Calculated properties

rock salt TiN in #225; DFT-LDA (remark: doubtful: it includes the strain energy of another functional's geometry); energy of formation: -2.16 eV per atom [experiment: formation enthalpy = -336 kJ/mol, or -1.74 eV/atom (NaCl type, 298 K)]
In4SbAs3 in #215; PET-OMat-S+D3(BJ) (machine-learned potential); highest zone-centre vibration of the computed cell: 202.3 cm⁻¹; energy of mixing from InSb and InAs in the F-43m structure: 13.66 meV/atom
NbWS4 in #187, N substituting for S (N_S) (next to 3 W), 1 of 16 replaced; PBE+D3(BJ); density of states within about 0.4 eV of the Fermi level: 0.407 states/eV per atom
HfO2 in Pca21; DFT (r2SCAN); energy of formation: -3.91 eV per atom [experiment: HfO2 (phase not stated): formation enthalpy = -1145.5 kJ/mol]
Cd4ZnS3Se2 in #44; PET-OMAD-S (machine-learned potential); lowest optical phonon at the zone centre (negative if imaginary): 34.99 cm⁻¹
GaAlAs2 in #1, neutral Ga vacancy (V_Ga) (site 3 of 3), 36-atom simulation cell; HSEsol; calculated widest gap near the Fermi level: 1.462 eV; calculated gap between filled and empty levels: 0.000 eV
GeSi4(1 0 0) slab in #12, H-terminated 5.6 Å slab; DFT (PBE); electron affinity: 3.30 eV
Ti5VO10 in #38; DFT (PBEsol); energy of formation: -2.93 eV per atom
defect stannite ZnIn2Se4, Si substituting for In (Si_In), 25% Si-doped; DFT (PBE); lattice constant a: 5.905 Å; lattice constant c: 11.15 Å; mean distance from the doped site to its 4 nearest neighbours: 2.330 Å; change in volume per atom: -1.896 %
In2PAs in I-42d, (110) surface, 17.2 Å film; DFT (PBEsol) (remark: doubtful: it includes the strain energy of another functional's geometry); surface energy: 0.61 J/m²
Y2Al2GeSi in #12; rev-vdW-DF2; density of states within about 0.4 eV of the Fermi level: 0.316 states/eV per atom
LiAg2Ge, (110) film, about 9 Å thick, with In for the outermost Ag; SCAN; density of states within about 0.2 eV of the Fermi level: 0.249 states/eV per atom
Cd2GaTaP4 in #25, neutral Cd vacancy (V_Cd), 32-atom simulation cell; r2SCAN+D3(BJ); calculated widest gap near the Fermi level: 0.219 eV; calculated gap between filled and empty levels: 0.000 eV
PdTiMoS6 in #8, 2D form, 3-layer slab; DFT (PBE) (remark: doubtful); work function: 5.65 eV
Hf2ZrCN2(0 0 1) slab in #139, 13.9 Å slab; DFT (PBE); density of states within about 0.2 eV of the Fermi level: 0.261 states/eV per atom
GaAlP2 in #115, neutral Ga antisite on the P site (Ga_P), 32-atom simulation cell; DFT (PBEsol); mean outward shift of the defect site's first shell of neighbours: 0.080 Å; largest shift of a host atom: 0.121 Å